Computed values

| crystal | case | theory | remark | O K-edge absorption onset at a cross section of 0.25 Mb [eV] | spectral centroid E_c of the oxygen K-edge absorption in the range 528 to 548 eV [eV] | oxygen K-edge absorption peak energy (1st of 3 peaks) [eV] | E_peak (O K-edge XAS, 2nd of 3 peaks) [eV] | O K-edge XANES peak position (peak 3 of 3) [eV] |
|---|---|---|---|---|---|---|---|---|
| amorphous In-Ga-Zn-O (In:Ga:Zn = 1:1:2) | O atom (neighbours Ga at 1.91 Å (which has 3 O), Zn at 2.11 Å (4 O), In at 2.12 Å (5 O), In at 2.31 Å (6 O); 2.36 Å from the defect) at an O vacancy (charge 0; the missing O was bonded to 1 In, 1 Ga and 1 Zn; nearest metals Ga at 1.4 Å, In at 1.8 Å, Zn at 2.4 Å, Zn at 3.2 Å and Zn at 3.3 Å), 1 eV broadening, energy scale calibrated to ZnO's measured peak | LAK with a full core hole on r²SCAN geometries | such values missed their lab check; a learned potential made the glass | 531.26 | 538.62 | 532.4 | 536.8 | 538.7 |
| amorphous InGaZnO4 of low density (5.53 g/cm³) | O atom (neighbours Ga at 1.94 Å (which has 5 O), In at 2.08 Å (4 O), In at 2.19 Å (6 O); 3.5 Å from the defect) at an O vacancy (charge 0; the missing O was bonded to 2 In and 2 Ga; nearest metals Ga at 1.7 Å, In at 1.8 Å, In at 2.4 Å, Ga at 2.5 Å and In at 3.3 Å), 1 eV broadening, energy scale calibrated to ZnO's measured peak | LAK with a full core hole on r²SCAN geometries | such values missed their lab check; a learned potential made the glass | 531.40 | 538.37 | 533.8 | 539.3 | 546.1 |
| a-GaZnO (Ga:Zn = 2:1) | O atom (neighbours Ga at 1.88 Å (which has 4 O), Ga at 1.93 Å (5 O), Zn at 1.94 Å (4 O)), defect-free, quenched sample 6, 1 eV broadening, energy scale calibrated to ZnO's measured peak | LAK with a full core hole on r²SCAN geometries | such values missed their lab check; a learned potential made the glass | 532.31 | 538.55 | 534.0 | 536.7 | 540.2 |
| amorphous In-Zn oxide (In:Zn = 2:1) | O atom (neighbours Zn at 1.91 Å (which has 5 O), Zn at 1.92 Å (4 O), In at 2.24 Å (4 O); 3.1 Å from the defect) at an O vacancy (charge 0; the missing O was bonded to 3 In; nearest metals In at 1.3 Å, In at 1.7 Å, In at 3.4 Å, Zn at 3.5 Å and In at 3.5 Å), 1 eV broadening, energy scale calibrated to ZnO's measured peak | LAK with a full core hole on r²SCAN geometries | such values missed their lab check; a learned potential made the glass; the structure isn't a minimum in HSE06; it may ionize in a larger cell; includes a lasting rearrangement of the glass | 530.98 | 538.26 | 532.6 | 534.2 | 539.6 |